First-principles data

With LAK on r2SCAN geometries, we obtain for an In atom (with a share of the trapped electrons; neighbours O at 2.08, 2.17, 2.27 and 2.54 Å; nearest metal Ga at 2.61 Å; 1.46 Å from the defect) at an O vacancy (charge 0; the missing O was bonded to 2 In and 1 Ga; nearest metals In at 1.5 Å, Ga at 1.9 Å, Zn at 3.0 Å, In at 3.1 Å and Ga at 3.4 Å) in low-density amorphous InGaZnO4 (4.75 g/cm³) (remark: such values missed their lab check, which had only other elements; a learned potential made the glass; includes a lasting rearrangement of the glass; the sign means little, as η is near 1) a quadrupole coupling C_Q of ¹¹⁵In of -353 MHz and a field-gradient asymmetry η of 0.95.